Computed values

Calculations on gaseous As(OH)3 (name: trihydroxyarsine) with ωB97M-V//ωB97X-D3(BJ) yield a As 4p share of the extra electron's orbital in the fragmented anion of 69 %, a O 2p share of the extra electron's orbital in the fragmented anion of 27 %, a share of the extra electron's orbital in the fragmented anion that lies outside the free atoms' occupied shells of 4 % and a root-mean-square radius of the extra electron's orbital in the fragmented anion of 1.8 Å.